Simulation summary

Task: estimate the GGA-PBEsol result for a P dopant on a Se site in Y4CSeS2 (P2/m) (x_P = 25%).
Answer: N(E) within ~0.4 eV of EF 0.269 states/eV per atom

Q: What does GGA-PBEsol give for a Hg dopant on a Ga site in Sc3ZnGa2 (P4/mmm) (substitution level 1/8)?
A: The N(E) within ~0.4 eV of EF is 0.626 states/eV per atom.

Q: What does GGA-PBEsol give for a Co dopant on a Ru site in MgRuAs (P4/nmm) (substitution level 1/8)?
A: The N(E) within ~0.4 eV of EF is 0.529 states/eV per atom.

Task: estimate the mBEEF result for an As dopant on a P site in Ti4P3 (I-43d) (substitution level 1/12).
Answer: N(E) within ~0.4 eV of EF 0.669 states/eV per atom

Q: What does HISS give for neutral interstitial O in Zr6CoSi2 (P31m) (27-atom supercell)?
A: The N(E) within ~0.4 eV of EF is 0.666 states/eV per atom.

Task: estimate the TPSS result for Sc substituting for Nb in Ta2NbSi2 (P4/mbm) (1 in 6).
Answer: N(E) within ~0.4 eV of EF 0.513 states/eV per atom

Q: What does MS1 give for Ni substituting for Al in Ta2AlC MAX phase (P63/mmc) (1 in 8)?
A: The N(E) within ~0.4 eV of EF is 0.374 states/eV per atom.

Q: What does r2SCAN+SOC give for a neutral vanadium antisite on the Mo site (next to 1 V and 7 W) in VW5Mo6 (Immm) (24-atom supercell)?
A: The N(E) within ~0.4 eV of EF is 0.454 states/eV per atom.

Task: estimate the BEEF-vdW result for a neutral Zn antisite on the Al site in Y2ZnAl (Amm2) (24-atom supercell).
Answer: N(E) within ~0.4 eV of EF 1.067 states/eV per atom

Task: estimate the MS0 result for V2W3N5 (Cm).
Answer: N(E) within ~0.4 eV of EF 0.501 states/eV per atom

Q: What does r2SCAN meta-GGA give for a neutral Si antisite on the C site in Ge10Si5C (Pm) (64-atom supercell)?
A: The N(E) within ~0.4 eV of EF is 0.060 states/eV per atom.

Task: estimate the SCAN result for ZrFe2Zn20 (Fd-3m).
Answer: N(E) within ~0.4 eV of EF 0.294 states/eV per atom

Task: estimate the vdW-DF-cx result for Y2OsNiGe4 (Pm).
Answer: N(E) within ~0.4 eV of EF 0.509 states/eV per atom

Task: estimate the SOGGA11 result for a Zr dopant on a W site (site 1 of 2) in TiTaW2Co12 (Amm2) (substitution level 1/4).
Answer: N(E) within ~0.4 eV of EF 1.100 states/eV per atom

Q: What does HSEsol give for neutral interstitial Ta in HfTaSSe3 (P3m1) (24-atom supercell)?
A: The N(E) within ~0.4 eV of EF is 0.351 states/eV per atom.

Q: What does r2SCAN meta-GGA give for a neutral Te antisite on the P site in UPTe (I4/mmm) (30-atom supercell)?
A: The N(E) within ~0.4 eV of EF is 0.786 states/eV per atom, the spin polarisation near the Fermi level is 67.61 %, the net magnetic moment of the simulation cell (spin only) is 20.33 μ_B and the maximum local spin moment is 2.124 μ_B.